## (11-20)-oriented FrKCl₂ surface in R-3m, 4.7 Å thick layer
r2SCAN results
surface energy: 0.18 J/m²

## (110)-oriented IrPt₈ surface in I4/mmm, 17.6 Å thick layer
HISS results
remark: doubtful: it includes the strain energy of another functional's geometry
surface energy: 1.99 J/m²

## (110)-oriented TaW₂Mo₄ surface in I4mm, 11.1 Å thick layer
HSE06 results
remark: doubtful: it includes the strain energy of another functional's geometry
surface energy: 3.42 J/m²

## PdZn5 in Amm2, (010) surface, 8.4 Å film
vdW-DF3-opt1 results
remark: doubtful: it includes the strain energy of another functional's geometry
surface energy: 1.13 J/m²

## (110)-oriented Sc₂PtPd surface in Fm-3m, 11.5 Å thick layer
PBEsol results
surface energy: 1.34 J/m²

## (100)-oriented CdZn₄O₅ surface in I-4, 3.7 Å thick layer
HSE06 results
surface energy: 1.76 J/m²

## (100)-oriented Mg₂LaSnGe surface in I4mm, 8.8 Å thick layer
PET-MAD-S 1.6 (machine-learned potential) results
surface energy: 1.13 J/m²

## RbSrCl3 in Pnma, (100) surface, 7.9 Å film
PET-OMat-S (machine-learned potential) results
surface energy: 0.22 J/m²

## (110)-oriented Al₂AsSb surface in Amm2, 7.7 Å thick layer
PBEsol results
surface energy: 0.41 J/m²

## ZrPt7Ge2 in I4/mmm, (100) surface, 4.0 Å film
r2SCAN results
surface energy: 1.88 J/m²

## (110)-oriented Y₂NiN₂ surface in I4/mmm, 9.7 Å thick layer
HSE06 results
remark: doubtful: it includes the strain energy of another functional's geometry
surface energy: 1.14 J/m²

## (110)-oriented Y₄ScAg₅ surface in P4/mmm, 5.0 Å thick layer
PET-OMAD-S (machine-learned potential) results
surface energy: 0.96 J/m²

## Nb2CrRuN2 in P4mm, (110) surface, 8.5 Å film
HSE06 results
remark: doubtful: it includes the strain energy of another functional's geometry
surface energy: 2.22 J/m²

## Co8Pt3 in C2/m, (100) surface, 7.8 Å film
r²SCAN+rVV10 results
remark: doubtful: it includes the strain energy of another functional's geometry
surface energy: 2.77 J/m²

## SrCa2Au in P4mm, (110) surface, 5.3 Å film
r2SCAN results
surface energy: 0.51 J/m²

## tetrataenite (NiFe), (110) surface plane, 8.7 Å thick layer
r²SCAN+rVV10 results
remark: doubtful: it includes the strain energy of another functional's geometry
surface energy: 2.85 J/m²

## Mn2GeSe4 in I-42m, (101) surface, 5.1 Å film
SevenNet-0 (machine-learned potential) results
remark: not the ground state
surface energy: 0.20 J/m²

## scandium polonide (ScPo) in P6₃/mmc, (11-20) surface plane, 8.0 Å thick layer
PET-MAD-S 1.6 (machine-learned potential) results
surface energy: 0.46 J/m²

## tricopper silicide (Cu₃Si) in Pm-3m, (311) surface plane, 9.7 Å thick layer
WC results
remark: doubtful: it includes the strain energy of another functional's geometry
surface energy: 1.95 J/m²

## (100)-oriented MgHg₂Te₃ surface in Cmc2₁, 6.9 Å thick layer
r²SCAN+SOC results
remark: doubtful: it includes the strain energy of another functional's geometry
surface energy: 0.13 J/m²

## (100)-oriented LiAuS₂ surface in C2/m, 10.1 Å thick layer
PBEsol results
surface energy: 0.24 J/m²

## LaYIrGa in Amm2, (010) surface, 10.4 Å film
PET-OMat-S (machine-learned potential) results
surface energy: 0.80 J/m²

## (101)-oriented NbRh surface in P4/mmm, 6.8 Å thick layer
HSE06 results
remark: doubtful: it includes the strain energy of another functional's geometry
surface energy: 2.49 J/m²

## (11-20)-oriented AlBNP surface in P3m1, 9.5 Å thick layer
r2SCAN results
surface energy: 1.40 J/m²